{"formula": "CuSi2P3", "sg": "Cm", "case": "Se substituting for P (next to 2 Cu and 2 Si), 1 in 15", "xc": "r²SCAN", "lattice constant a [Å]": 6.441, "b-axis length [Å]": 11.05, "c [Å]": 3.713, "mean distance between the dopant and its 4 nearest neighbours [Å]": 2.398, "relative change in volume per atom [%]": 0.834}
{"formula": "La2Pt6Zn", "sg": "P-3m1", "case": "(0001) surface, 6.1 Å film", "xc": "r²SCAN", "remark": "doubtful", "electron work function [eV]": 4.6}
{"formula": "V₂WSi₃Ge₃", "sg": "C2", "xc": "LDA", "remark": "doubtful: it includes the strain energy of another functional's geometry", "mixing energy relative to V₂WSi₆ and V₂WGe₆ in the C222 structure [meV/atom]": 29.22}
{"formula": "(110)-oriented ScPdIn₂ surface", "sg": "C2/m", "case": "6.7 Å film", "xc": "HSE06", "remark": "doubtful", "density of states within about 0.2 eV of the Fermi energy [states/eV per atom]": 0.662}
{"formula": "ordered Ga₀.₆₂₅Al₀.₃₇₅As", "sg": "P1", "xc": "r²SCAN", "lattice constant a [Å]": 4.001, "b-axis length [Å]": 6.924, "c [Å]": 13.77}
{"formula": "CoAg", "sg": "P3̄m1", "case": "iron at the cobalt position (3-fold site), 25% Fe", "xc": "PBEsol", "density of states within about 0.4 eV of the Fermi energy [states/eV per atom]": 0.980, "spin polarization near E_F [%]": -64.17, "total spin moment per cell [μ_B]": 7.731, "largest single-site spin moment (m_max) [μ_B]": 2.641}
{"formula": "Rb₂Cu₂STe", "sg": "Amm2", "case": "antimony at the sulfur position, 1 in 6", "xc": "PBEsol", "substitutional energy [eV]": 2.5}
{"formula": "(100)-oriented MgNd₂Ni₂ surface", "sg": "P4/mbm", "case": "3.7 Å film", "xc": "PBEsol", "theoretical E_g [eV]": 0.0}
{"formula": "La₂Ir₄SbAs₃", "sg": "P4̄m2", "case": "neutral antimony-on-arsenic antisite defect (5-fold site), 30-atom cell", "xc": "r²SCAN", "mean outward NN displacement Δr around the defect [Å]": 0.111, "largest displacement of a host atom [Å]": 0.115}
{"formula": "(100)-oriented VCoPtPd surface", "sg": "I4̄m2", "case": "9.3 Å film", "xc": "PBEsol", "remark": "doubtful", "E_surf [J m⁻²]": 2.6}
{"formula": "(001)-oriented ZrCuGe surface", "sg": "P4/nmm", "case": "13.3 Å film", "xc": "r²SCAN", "density of states within about 0.2 eV of the Fermi energy [states/eV per atom]": 0.453}
{"formula": "Al7P4As2Sb", "sg": "R3m", "case": "neutral As-on-Al antisite (site 7 of 7), 56-atom cell, from the pure elements", "xc": "r2SCAN+D4", "formation energy [eV]": 2.8}
{"formula": "NaZnCdInS4", "sg": "Cm", "xc": "vdW-DF-cx", "volume per atom [Å³ per atom]": 24}
{"formula": "ordered Cd₀.₂₅Zn₀.₇₅O", "sg": "R3̄m", "case": "neutral zinc-on-cadmium antisite defect, 32-atom cell, from the pure elements", "xc": "HSE06", "remark": "doubtful: it includes the strain energy of another functional's geometry", "formation energy [eV]": -0.7}
{"formula": "NiAs-type TiSe", "xc": "r2SCAN+rVV10", "density of states within about 0.4 eV of the Fermi energy [states/eV per atom]": 0.640}
{"formula": "Zr₄SiC₂", "sg": "P2₁/m", "case": "neutral missing silicon atom, 28-atom cell, from the pure elements", "xc": "r2SCAN+SOC", "remark": "doubtful: it includes the strain energy of another functional's geometry", "formation energy [eV]": 2.9}
{"formula": "(001)-oriented Ir₂Rh surface", "sg": "Immm", "case": "4.0 Å film", "xc": "r²SCAN", "E_surf [J m⁻²]": 3.2}
{"formula": "Co₄FePtNi₁₂", "sg": "P1̄", "xc": "MACE-MPA-0 (machine-learned potential)", "polycrystalline transverse sound velocity [km/s]": 3.230, "Θ_D (elastic) [K]": 478.0}
{"formula": "(100)-oriented Sc₂PdCu₂ surface", "sg": "P4/mbm", "case": "13.7 Å film", "xc": "HSEsol", "electron work function [eV]": 3.1}
{"formula": "Pd₃Ge", "sg": "I4/mcm", "xc": "r²SCAN", "lattice constant a [Å]": 5.441, "c [Å]": 8.042}
{"formula": "AgSn₂InTe₄", "sg": "P2/m", "case": "neutral missing silver atom, 32-atom cell", "xc": "rev-vdW-DF2", "density of states within about 0.4 eV of the Fermi energy [states/eV per atom]": 0.400}
{"formula": "Rb₂SeCl₆", "sg": "Fm3̄m", "case": "neutral rubidium self-interstitial, 36-atom cell", "xc": "HSE06", "theoretical highest occupied to lowest unoccupied eigenvalue gap [eV]": 1.393, "total spin moment per cell [μ_B]": 1, "largest single-site spin moment (m_max) [μ_B]": 0.439}
{"formula": "Sr2NF", "sg": "Fd-3m", "case": "(001) surface, 5.3 Å film", "xc": "PBEsol", "valence band maximum below the vacuum level [eV]": 2.3}
{"formula": "SrPt₃Si₂", "sg": "P6₃/mmc", "case": "iridium at the platinum position (7-fold site), 1 in 18", "xc": "HSE06", "substitutional energy [eV]": 0.4}
{"formula": "Cd₃MgZn₂Se₅Te", "sg": "Cm", "xc": "PET-MAD-S 1.6+D3(BJ) (machine-learned potential)", "E_f [eV/atom]": -0.8}
{"formula": "Sn₂Ge₂Si₃C", "sg": "Pm", "xc": "SevenNet-l3i5 (machine-learned potential)", "volume per atom [Å³ per atom]": 22}
{"formula": "(110)-oriented TaMo₂ surface", "sg": "P4/mmm", "case": "6.7 Å film", "xc": "EAM (force field)", "E_surf [J m⁻²]": 2.2}
{"formula": "Ti₄MoIr₃", "sg": "I4/mmm", "case": "neutral missing iridium atom (site 1 of 2), 32-atom cell, from the pure elements", "xc": "PET-OMAD-S (machine-learned potential)", "formation energy [eV]": 3.5}
{"formula": "(110)-oriented ZrTiPdIn surface", "sg": "P4mm", "case": "10.6 Å film", "xc": "MGGAC", "theoretical E_g [eV]": 0.0}
{"formula": "Ga₂Al₂PAs₃", "sg": "Cm", "case": "neutral missing gallium atom (site 3 of 3), 32-atom cell", "xc": "MS0", "remark": "doubtful: the moment doesn't fit the electron count, so bands are partly filled on this k-mesh", "total spin moment per cell [μ_B]": 1.593, "largest single-site spin moment (m_max) [μ_B]": 0.282}
{"formula": "(110)-oriented TaNbMoMn surface", "sg": "P4mm", "case": "6.6 Å film", "xc": "PBEsol", "net magnetic moment μ [μB per atom]": 0.3}
{"formula": "(100)-oriented CaRuCoSi₂ surface", "sg": "I4̄m2", "case": "8.0 Å film", "xc": "HSEsol", "remark": "doubtful: it includes the strain energy of another functional's geometry", "E_surf [J m⁻²]": 2.2}